Formula  Space group  Theory  Result
Ba2Si2Te5  No. 33  r2SCAN+rVV10  nearest-neighbour Si–Si distance 2.37 Å; d_NN(Si–Te) 2.50 Å; d_NN(Ba–Te) 3.49 Å
Au2Ca3Sn4  No. 12  r2SCAN  d_NN(Au–Sn) 2.75 Å; d_NN(Ca–Au) 3.11 Å; d_NN(Ca–Sn) 3.12 Å
C5La4Ni3  No. 12  r2SCAN  nearest-neighbour C–C distance 1.34 Å; d_NN(Ni–C) 1.82 Å; d_NN(La–C) 2.52 Å
GeSe3TeZr  No. 36  r2SCAN+rVV10  nearest-neighbour Se–Se distance 2.36 Å; d_NN(Ge–Se) 2.46 Å; d_NN(Ge–Te) 2.64 Å; d_NN(Zr–Se) 2.75 Å
Sc6NS5  C2/m  r2SCAN  d_NN(Sc–N) 2.29 Å; d_NN(Sc–S) 2.57 Å
As2Ni4Sr  No. 65  r2SCAN  d_NN(Ni–As) 2.29 Å; d_NN(Sr–As) 3.27 Å
Au4GeIn3  No. 25  r2SCAN  d_NN(Au–Ge) 2.68 Å; d_NN(Au–In) 2.73 Å
CsAg3VS4  P-43m  r2SCAN+rVV10  d_NN(V–S) 2.23 Å; d_NN(Ag–S) 2.59 Å; d_NN(Cs–S) 3.19 Å
Cl6K2Po  No. 14  r2SCAN+rVV10  d_NN(Po–Cl) 2.60 Å; d_NN(K–Cl) 3.14 Å
CuCrTe4  C2/m  r2SCAN+rVV10  d_NN(Cu–Te) 2.51 Å; d_NN(Cr–Te) 2.70 Å
KLaSe4  No. 125  r2SCAN+rVV10  nearest-neighbour Se–Se distance 2.39 Å; d_NN(La–Se) 3.11 Å; d_NN(K–Se) 3.41 Å
AgRu5Y6  No. 71  r2SCAN  d_NN(Y–Ru) 2.91 Å; d_NN(Y–Ag) 3.02 Å
CaGa2La2Ni4  No. 12  r2SCAN  d_NN(Ni–Ga) 2.38 Å; d_NN(Ca–Ni) 2.82 Å; d_NN(La–Ni) 2.88 Å
Ca2O6RhY  No. 14  r2SCAN  d_NN(Rh–O) 1.95 Å; d_NN(Y–O) 2.21 Å; d_NN(Ca–O) 2.34 Å
TlMnTc2O8  C2/m  r2SCAN  d_NN(Tc–O) 1.72 Å; d_NN(Mn–O) 2.02 Å; d_NN(Tl–O) 2.87 Å
BrIV  No. 11  r2SCAN+U+rVV10  d_NN(V–Br) 2.65 Å; d_NN(V–I) 2.84 Å
As4Ga3K3  No. 52  r2SCAN+rVV10  d_NN(Ga–As) 2.45 Å; d_NN(K–Ga) 3.18 Å; d_NN(K–As) 3.26 Å
SrMg2Cu2  C2/m  r2SCAN  nearest-neighbour Cu–Cu distance 2.47 Å; d_NN(Mg–Cu) 2.69 Å; d_NN(Sr–Cu) 3.10 Å
FeMnSn  No. 63  r2SCAN  d_NN(Fe–Sn) 2.57 Å; d_NN(Mn–Fe) 2.74 Å
CsOsTaO6  Imma  r2SCAN  d_NN(Os–O) 1.90 Å; d_NN(Ta–O) 1.96 Å; d_NN(Cs–O) 3.22 Å
Y6Mg5Bi  Immm  r2SCAN  d_NN(Y–Mg) 3.19 Å; d_NN(Y–Bi) 3.30 Å
I2N2Sr  No. 12  r2SCAN+rVV10  nearest-neighbour N–N distance 1.09 Å; d_NN(Sr–I) 3.28 Å
F6InV  No. 148  r2SCAN+U  d_NN(V–F) 1.94 Å; d_NN(In–F) 2.08 Å
Ra2ZnSb2  Ibam  r2SCAN+rVV10  d_NN(Zn–Sb) 2.78 Å; d_NN(Ra–Zn) 3.47 Å
Br2F4Rb2Ru  No. 2  r2SCAN  d_NN(Ru–F) 1.90 Å; d_NN(Ru–Br) 2.49 Å; d_NN(Rb–F) 2.85 Å
As5HfLa4  No. 79  r2SCAN+rVV10  d_NN(Hf–As) 2.78 Å; d_NN(La–As) 2.99 Å
As3Ca3Pd2  No. 63  r2SCAN  nearest-neighbour As–As distance 2.46 Å; d_NN(Pd–As) 2.48 Å; d_NN(Ca–Pd) 3.02 Å; d_NN(Ca–As) 3.03 Å
Hf2N3Sc  No. 164  r2SCAN  d_NN(Hf–N) 2.24 Å; d_NN(Sc–N) 2.27 Å
CuIn3La4  No. 123  r2SCAN  d_NN(La–Cu) 3.16 Å; d_NN(La–In) 3.43 Å
AuPt9Ti2  No. 123  r2SCAN  d_NN(Ti–Pt) 2.67 Å; nearest-neighbour Pt–Pt distance 2.74 Å; d_NN(Pt–Au) 2.78 Å
CaIrP2Ru  No. 154  r2SCAN  d_NN(Ir–P) 2.26 Å; d_NN(Ru–P) 2.32 Å; d_NN(Ca–P) 2.95 Å
erbium bromide  No. 12  r2SCAN+rVV10  d_NN(Er–Br) 2.76 Å